NbFe2In (Fm-3m), +1% biaxial strain in the (110) plane
functional: DFT (PBEsol)
density of states within about 0.2 eV of the Fermi energy: 0.335 states/eV per atom
Fermi-surface average of v$_F$: 1.655 10⁵ m/s
E$_{strain}$: 3.204 meV per atom
average of the two in-plane principal stresses (tension taken as positive): 3.594 GPa

V3Mn (P4/mmm)
functional: mBEEF
density of states within about 0.2 eV of the Fermi energy: 0.785 states/eV per atom
Fermi-surface average of v$_F$: 4.669 10⁵ m/s

cubic Co-Ni-Mn compound Co$_3$NiMn$_4$ (Im$\bar{3}$m)
functional: optB88-vdW
density of states within about 0.2 eV of the Fermi energy: 0.795 states/eV per atom
spin polarisation in the vicinity of the Fermi level: 61.92 %
max. atomic spin moment m$_s$: 3.091 Bohr magnetons

trigonal Hf$_3$TiBi$_2$P$_2$ (hafnium titanium bismuth phosphide) (P3m1)
functional: HSE06 hybrid DFT
density of states within about 0.2 eV of the Fermi energy: 0.202 states/eV per atom

TaNbMo6 (P4/mmm), +2% biaxial strain in the (100) plane, other dimensions held
functional: r2SCAN meta-GGA
density of states within about 0.2 eV of the Fermi energy: 0.478 states/eV per atom
E$_{strain}$: 21.83 meV per atom
average of the two in-plane principal stresses (tension taken as positive): 10.38 GPa

tetragonal Nb-Pt compound NbPt$_3$ (P4/mmm)
functional: LDA (VWN)+SOC
density of states within about 0.2 eV of the Fermi energy: 0.846 states/eV per atom
Fermi-surface average of v$_F$: 4.853 10⁵ m/s

orthorhombic W-Cr compound W$_3$Cr (Cmmm)
functional: HISS
density of states within about 0.2 eV of the Fermi energy: 0.311 states/eV per atom
Fermi-surface average of v$_F$: 7.346 10⁵ m/s

orthorhombic Ag-Ta-Pt compound AgTaPt$_2$ (Pmm2)
functional: r2SCAN meta-GGA
density of states within about 0.2 eV of the Fermi energy: 0.535 states/eV per atom
Fermi-surface average of v$_F$: 5.588 10⁵ m/s
Drude plasma energy ħω_p averaged over directions: 5.625 eV
ρ$_{0λ}$ averaged over transport directions: 10.01 10⁻¹⁶ Ω m²